DFT results

GGA-PBE run on ScLuTi2O6 [P-3m1], +2.4% biaxial strain in the (10-10) plane, other dimensions held finished: net moment = 0.12 μB per atom
r2SCAN meta-GGA run on LiFeF4 [I41/amd] (remark: not the ground state) finished: net moment = 0.83 μB per atom
GGA-PBE run on monoclinic La2VOs2B2 [C2/c] finished: net moment = 0.00 μB per atom
GGA-PBE run on monoclinic MoCrGe2S2 [P2/m] (remark: not the ground state) finished: net moment = 0.18 μB per atom
GGA-PBEsol run on SrCaTiMnO6 [Pmmm] finished: net moment = 0.30 μB per atom
DFT-LDA run on eta carbide (Fe2C) finished: net moment = 1.07 μB per atom [experiment: Fe2C (χ, C2/c): saturation moment per atom = 1.17 μB]
revTPSS run on C15 TaCo2 [Fd-3m], on the lattice of ZrCo2 finished: net moment = 0.27 μB per atom
r2SCAN meta-GGA run on Mn2SeSO8 [Amm2], +2% biaxial strain in the (001) plane finished: net moment = 0.83 μB per atom
DFT-LDA run on hexagonal CoPd [P-6m2], +2.4% strain applied along the [11-20] axis finished: net moment = 1.09 μB per atom [experiment: unstrained CoPd (Fm-3m): saturation moment per atom = 1.16 μB (extrapolated to 0 K and infinite field, magnetic induction)]
GGA-PBE run on orthorhombic Cr2RuBC [Pnnm] finished: net moment = 0.00 μB per atom
optB88-vdW run on tetragonal Sr2IrNiO6 [I4/m], at p = 16 GPa finished: net moment = 0.35 μB per atom
PBE+U run on tetragonal Eu4SrO5 [I4/m] finished: net moment = 2.80 μB per atom
rev-vdW-DF2 run on hexagonal MoReSe4 [P-6m2] finished: net moment = 0.06 μB per atom
GGA-PBE run on MnNiCl4, nanosheet, constrained to the CdNiCl4 lattice finished: net moment = 1.17 μB per atom
HSE06 hybrid DFT run on H4MnO2Br2 [C2/m], +3% uniaxial strain along [010], other dimensions held (remark: not the ground state) finished: net moment = 0.56 μB per atom
GGA-PBE run on cubic FeCoZnSi [F-43m], at p = 6 GPa finished: net moment = 0.90 μB per atom